| compound | symmetry | method | B (hydrostatic compression) [GPa] |
|---|---|---|---|
| In5As3S3 | Cm, No. 8 | r²SCAN+rVV10, under hydrostatic pressure | 39 |
| MnRuSn4 | I422 | r²SCAN, under hydrostatic pressure | 96.3 |
| B20 RuGe | - | r²SCAN, under hydrostatic pressure | 186 |
| YCoSn | Pnma, No. 62 | r²SCAN, under hydrostatic pressure | 77 |
| β-SnB4O7 | - | r²SCAN, under hydrostatic pressure | 146.3 |
| Ti2Si2O7 | C2/m, No. 12 | r²SCAN, under hydrostatic pressure | 162.2 |
| PbGa2O4 | Ama2 | r²SCAN, under hydrostatic pressure | 66.4 |
| TlO(OH) | Pmn2_1, No. 31 | r²SCAN, under hydrostatic pressure | 103 |
| Cu2GaBS4 | I-4, No. 82 | r²SCAN+rVV10, under hydrostatic pressure | 105 |
| Ra3SrN2F2 | Cm | r²SCAN, under hydrostatic pressure | 46.7 |
| Ga2GeSe | I-42d, No. 122 | r²SCAN, under hydrostatic pressure | 59.7 |
| LN-type ZnSnO3 | - | r²SCAN, under hydrostatic pressure | 193.1 |
| ordered Ge0.125Si0.875 | P-43m, No. 215 | r²SCAN, under hydrostatic pressure | 94 |
| YCo9Si4 | I4/mcm, No. 140 | r²SCAN, under hydrostatic pressure | 199 |